DFT results

According to LDA, rhombohedral Cu4SnBi10 [No. 160] (remark: doubtful: the cell's symmetry or starting geometry may have kept it from a lower structure) has a ΔHf of 0.51 eV/atom. According to r2SCAN, cubic Au3In [No. 221] (remark: doubtful: it includes the strain energy of another functional's geometry) has a ΔHf of -0.11 eV/atom. At the PBEsol level, tetragonal ScZn2Ge [No. 123] shows a ΔHf of -0.46 eV/atom. At the PBE level, tetragonal KBiZr2Se6 [No. 123] shows a ΔHf of -0.82 eV/atom.